Calculated properties

Compound  Space group  Case  Theory  Result  observed
spinel CoO₄Rh₂  -  -  r2SCAN  density 7.11 g/cm^3; energy relative to competing phases 14 meV atom⁻¹; cohesive energy (E_coh) 4.86 eV/atom  -
Ca₂F₂S  P3̄m1  -  r2SCAN  density 2.89 g/cm^3; energy relative to competing phases 35 meV atom⁻¹; cohesive energy (E_coh) 5.27 eV/atom  -
Tl5SbO5  Cmc21  -  r2SCAN  density 9.07 g/cm^3; energy relative to competing phases -44 meV atom⁻¹; cohesive energy (E_coh) 3.51 eV/atom  -
rosiaite-type CaO₆Sb₂  -  -  r2SCAN  density 5.23 g/cm^3; energy relative to competing phases -78 meV atom⁻¹; cohesive energy (E_coh) 4.76 eV/atom  -
Ge₃Te₄  P1  -  r2SCAN  density 5.87 g/cm^3; energy relative to competing phases 75 meV atom⁻¹; cohesive energy (E_coh) 2.94 eV/atom; DOS at EF 0.39 per eV per atom  -
HfTe₅  Cmcm  -  rev-vdW-DF2  density 6.78 g/cm^3; energy relative to competing phases -4 meV atom⁻¹; DOS at EF 0.07 per eV per atom  density 6.858 g/cm³ (X-ray lattice constants)
CuMn₂Pd₅  I4/mmm  -  r2SCAN  density 10.15 g/cm^3; energy relative to competing phases 21 meV atom⁻¹; cohesive energy (E_coh) 4.21 eV/atom; DOS at EF 0.53 per eV per atom  -
TeZn  -  -  r2SCAN  density 5.61 g/cm^3; energy relative to competing phases -402 meV atom⁻¹; cohesive energy (E_coh) 2.44 eV/atom  density 5.636 g/cm³ (300 K), cohesive energy 109 kcal/mol
Sc3AuN  Imma  -  r2SCAN  density 6.82 g/cm^3; energy relative to competing phases -30 meV atom⁻¹; cohesive energy (E_coh) 5.38 eV/atom; DOS at EF 0.73 per eV per atom  -
Ru₂S₃Se  R3̄  -  r²SCAN+rVV10  density 6.73 g/cm^3; energy relative to competing phases 45 meV atom⁻¹; cohesive energy (E_coh) 4.87 eV/atom  -
MoPt₄  I4/m  -  r2SCAN  density 19.16 g/cm^3; energy relative to competing phases -8 meV atom⁻¹; cohesive energy (E_coh) 5.95 eV/atom; DOS at EF 0.82 per eV per atom  -
MgMoO₄  P1̄  non-spin-polarized  r2SCAN  density 4.69 g/cm^3; cohesive energy (E_coh) 5.59 eV/atom  -
As₂SeTe₂  R3̄m  -  rev-vdW-DF2  density 6.03 g/cm^3; energy relative to competing phases -15 meV atom⁻¹  -
CdSnTe₄Tl₂  I4̄2m  -  r2SCAN  density 7.03 g/cm^3; energy relative to competing phases -8 meV atom⁻¹; cohesive energy (E_coh) 2.59 eV/atom  -
CaLaMg  P4/nmm  -  r²SCAN+rVV10  density 3.32 g/cm^3; energy relative to competing phases 23 meV atom⁻¹; cohesive energy (E_coh) 2.81 eV/atom; DOS at EF 0.79 per eV per atom  -
AgDyHg  P6₃/mmc  non-spin-polarized  r2SCAN  density 11.66 g/cm^3; DOS at EF 0.533 per eV per atom  -
CF₂Pr₂  P3̄m1  -  HSE06+D3  density 6.53 g/cm^3; energy relative to competing phases -19 meV atom⁻¹  -
Nb₃Se₂Te₄  C2/m  -  r²SCAN+rVV10  density 6.95 g/cm^3; energy relative to competing phases 16 meV atom⁻¹; cohesive energy (E_coh) 4.66 eV/atom; DOS at EF 0.31 per eV per atom  -
N₂OTiZn₂  Cmc2₁  -  r2SCAN  density 5.09 g/cm^3; energy relative to competing phases 18 meV atom⁻¹; cohesive energy (E_coh) 4.58 eV/atom  -
CaMoN₃  C2/m  -  r2SCAN  density 4.23 g/cm^3; energy relative to competing phases 115 meV atom⁻¹; cohesive energy (E_coh) 5.17 eV/atom  -
MgSnAsP  I212121  -  r2SCAN  density 3.93 g/cm^3; energy relative to competing phases 3 meV atom⁻¹; cohesive energy (E_coh) 3.22 eV/atom  -
CdMgSe₂  P4̄m2  -  r²SCAN+rVV10  density 4.51 g/cm^3; energy relative to competing phases 12 meV atom⁻¹; cohesive energy (E_coh) 3.22 eV/atom  -
BiGeLa  Cmcm  -  rev-vdW-DF2  density 8.23 g/cm^3; energy relative to competing phases -5 meV atom⁻¹; DOS at EF 0.33 per eV per atom  -
N₄Sc₃Ti  Cmmm  -  r2SCAN  density 4.60 g/cm^3; energy relative to competing phases 3 meV atom⁻¹; cohesive energy (E_coh) 6.60 eV/atom; DOS at EF 0.17 per eV per atom  -
Nb₃S₂  I4/mmm  -  optB86b-vdW  density 6.65 g/cm^3; energy relative to competing phases 74 meV atom⁻¹; DOS at EF 0.42 per eV per atom  -
Si₂Ti₂W  P4/mbm  -  r2SCAN  density 7.60 g/cm^3; energy relative to competing phases -38 meV atom⁻¹; cohesive energy (E_coh) 6.03 eV/atom; DOS at EF 0.31 per eV per atom  -
Ca14CuHgO16  Pmmm  -  r²SCAN+U  density 4.13 g/cm^3; energy relative to competing phases 37 meV atom⁻¹  -
ZrTi5C6  C2/m  -  r2SCAN  density 5.23 g/cm^3; energy relative to competing phases 45 meV atom⁻¹; cohesive energy (E_coh) 7.17 eV/atom; DOS at EF 0.13 per eV per atom  -
SrNi₂(PO₄)₂·2H₂O  C2/m  -  r²SCAN+U  density 3.95 g/cm^3; energy relative to competing phases -2 meV atom⁻¹  -
O₆RuSb₂  P4₂/mnm  -  r2SCAN  density 6.98 g/cm^3; energy relative to competing phases 92 meV atom⁻¹; cohesive energy (E_coh) 4.47 eV/atom; DOS at EF 0.32 per eV per atom  -
AsB₆  R3̄m  -  r2SCAN  density 3.60 g/cm^3; energy relative to competing phases -180 meV atom⁻¹; cohesive energy (E_coh) 5.93 eV/atom  density 3.58 g/cm³ (rhombohedral)
HgIn₄P₄S  R3m  -  r²SCAN+rVV10  density 5.31 g/cm^3; energy relative to competing phases 26 meV atom⁻¹; cohesive energy (E_coh) 3.20 eV/atom  -